DFT results

monoclinic NaSr4GaAs2Te3 [P21/c]
functional: r²SCANh
enthalpy of formation: -1.52 eV per atom

tetragonal Ba3VO5 [P4/mmm]
functional: r²SCAN
enthalpy of formation: -2.91 eV per atom

tetragonal V2W [I4/mmm]
functional: r²SCAN
enthalpy of formation: -0.05 eV per atom

Ni3In3Ga4 [Im-3m]
functional: r²SCAN
enthalpy of formation: -0.22 eV per atom

orthorhombic GaAlO3 [Pna21]
functional: r²SCAN
enthalpy of formation: -2.61 eV per atom

Ir4Zn4B [I4/mmm], no spin
functional: r²SCAN
enthalpy of formation: -0.18 eV per atom

orthorhombic PbSc2O4 [Pnma]
functional: r²SCAN
enthalpy of formation: -3.04 eV per atom

tetragonal CaCe3Co4Si4 [P4mm]
functional: r²SCAN
enthalpy of formation: -0.58 eV per atom